Computed values

tetragonal RbKTlFeO<sub>4</sub> (I-4) by PBEsol0 (remark: not the ground state) => largest spin moment on one atom 4.067 μB
(1 1 0)-oriented cubic MgCuP surface (F-43m), thickness t = 8.2 Å by optB88-vdW => electron affinity 3.2 eV
Bi5SbSe3Te6 (Cm) by r²SCAN+D3(BJ) => energy of formation -0.3 eV/atom
monoclinic WSi<sub>2</sub>O<sub>6</sub> (C2/c), Nb incorporated on the W sublattice, site fraction 1/4 by hybrid DFT (HSE06) (remark: doubtful: a missing or small moment may come from starting with too little spin, or none) => computed gap between filled and empty levels 0.000 eV
tetragonal Mo<sub>5</sub>Ag<sub>2</sub> (I4/mmm), neutral vacancy on the Ag sublattice, 35-atom simulation cell by DFT-PBEsol => density of states within about 0.4 eV of the Fermi level 0.736 states/eV per atom
(11-20)-oriented V<sub>2</sub>CSn MAX phase surface, thickness t = 4.6 Å by rev-vdW-DF2 => work function 4.1 eV
tetragonal LaAgO (P4/nmm), Mn incorporated on the Ag sublattice, site fraction 1/8 by PBEsol+U (remark: doubtful: the moment doesn't fit the electron count, so bands are partly filled on this k-mesh) => net spin moment of the cell 5.055 μB, largest spin moment on one atom 4.595 μB
Sc3InAl4N8 (Pm), O substituting for N (site 3 of 8), 6.25% O by DFT (LDA) (remark: doubtful) => net spin moment of the cell 0.156 μB, largest spin moment on one atom 0.078 μB
monoclinic Nb<sub>5</sub>W<sub>2</sub>Mo<sub>5</sub> (C2/m), Ta incorporated on the Nb sublattice (next to 6 Mo, 6 Nb and 2 W), site fraction 1/15 by DFT (r2SCAN) => substitution energy -0.1 eV
Hf5NbFe4 (P4/mmm), (110) surface, 8.8 Å film by DFT (r2SCAN) => density of states within about 0.2 eV of the Fermi level 0.867 states/eV per atom
WMo<sub>3</sub>Se<sub>4</sub>Te<sub>4</sub>, neutral antisite Mo on the Se sublattice (site 3 of 4) in a sheet, 72-atom simulation cell by DFT-PBEsol => net spin moment of the cell 2 μB, largest spin moment on one atom 1.105 μB
tetragonal MgLaRhSi<sub>2</sub> (I-4m2), Sn incorporated on the Si sublattice, site fraction 1/10 by HSE12s => density of states within about 0.4 eV of the Fermi level 0.354 states/eV per atom